compound; space group; case; theory; remark; result
monoclinic ZrO2; P21/c; Ca on Zr's site next to Ge on Zr's site, in its lowest form at each charge; HSE06; "the pair may not be bound; its two charges lie on unlike sites or axes; not checked against measurements"; "transition level ε(2−/4−) measured from the VBM 4.25 eV; shift per unit pressure of the (-2/-4) defect level measured from the valence band edge, E_T − E_V 42 meV/GPa; pressure coefficient of the energy separation from the (-2/-4) level up to the CBM -46 meV/GPa"
galena (PbS); -; point defect P_i; r2SCAN+rVV10 with HSE06 band edges; "a lower state may be missing; spin-orbit coupling matters here, and is left out; this method missed its lab check"; "transition level ε(3+/−) measured from the VBM 0.39 eV; transition level ε(3+/−) measured down from the CBM 0.42 eV"
Si2CN4; Aea2, orthorhombic; point defect Sn_Si; HSE06; the host's gap may be too narrow; "transition level ε(0/2−) measured from the VBM 3.73 eV; transition level ε(0/2−) measured down from the CBM 2.06 eV"
interstitially incorporated Co in amorphous GeS2; -; averaged over the lowest-energy site in each cell; PBEsol on r2SCAN geometries; "not checked against measurements; a learned potential made the glass; the guest binds to a flaw of the glass in some cells; charge or spin leaves the guest in some cells; inside a band"; transition level ε(2+/+) measured from the VBM -0.39 eV
wurtzite ZnO; -; In_Zn–V_O pair, total magnetization (μB): 0 for q = +3, 1 for q = +2, metastable minimum for q = +2; HSE06; "one charge is never the lowest (negative U); the pair isn't bound at some charges"; "transition level ε(3+/2+) measured from the VBM 0.97 eV; transition level ε(3+/2+) measured down from the CBM 1.57 eV"
monoclinic HfO2; -; C_O–V_O pair, at O sites with 4 Hf neighbors (average 2.20 Å) and 3 Hf neighbors (average 2.08 Å), spin moment 0 μB in the +2 charge state and 1 μB in the +1 charge state, with the +2 charge state in a metastable structure; HISS; "one charge is never the lowest (negative U); this method missed its lab check"; "transition level ε(2+/+) measured from the VBM 2.37 eV; transition level ε(2+/+) measured down from the CBM 4.21 eV"
ordered AlSb0.5As0.5; P-4m2, tetragonal; point defect Rh_Al, ordered alloy; HSE06; "spin-orbit coupling matters here, and is left out; less sure for a partly filled d or f shell"; "transition level ε(+/0) measured from the VBM 0.13 eV; transition level ε(+/0) measured down from the CBM 1.21 eV; transition level ε(0/−) measured from the VBM 1.07 eV; transition level ε(0/−) measured down from the CBM 0.27 eV"
rutile TiO2; P42/mnm, tetragonal; point defect Ir_Ti, total magnetic moment 2 μB for q = +1 and 1 μB for q = 0; DD-r2SCAN; depends on the cell's size; "transition level ε(+/0) measured from the VBM 1.61 eV; transition level ε(+/0) measured down from the CBM 1.87 eV"